Simulation summary

## CH3NHCCH adsorbed on Al/Co-terminated CoAl(110)
rev-vdW-DF2 results
shortest bond from adsorbate C to surface Co: 1.91 Å
shortest bond from adsorbate C to surface Al: 2.11 Å
C-H bond length within the adsorbate: 1.10 Å
C-C bond length within the adsorbate: 1.39 Å
longest C-N bond length within the adsorbate: 1.46 Å
N-H bond length within the adsorbate: 1.02 Å

## CH3CO adsorbed on Co(0001)
rev-vdW-DF2 results
shortest bond from adsorbate C to surface Co: 1.87 Å
shortest bond from adsorbate O to surface Co: 2.00 Å
C-H bond length within the adsorbate: 1.10 Å
C-C bond length within the adsorbate: 1.50 Å
C-O bond length within the adsorbate: 1.32 Å

## CN adsorbed on the Co/Si-terminated CoSi(100) surface
rev-vdW-DF2 results
shortest bond from adsorbate C to surface Co: 1.79 Å
shortest bond from adsorbate C to surface Si: 2.11 Å
shortest bond from adsorbate N to surface Si: 1.95 Å
C-N bond length within the adsorbate: 1.22 Å

## CH3NCH* on Si-terminated CoSi2(111)
rev-vdW-DF2 results
shortest bond from adsorbate C to surface Co: 1.91 Å
shortest bond from adsorbate N to surface Si: 1.83 Å
longest C-H bond length within the adsorbate: 1.11 Å
longest C-N bond length within the adsorbate: 1.46 Å